{"compound": "Zr3S", "space_group": "P42/n", "method": "r2SCAN+rVV10", "volume [Å³ per atom]": 19.1}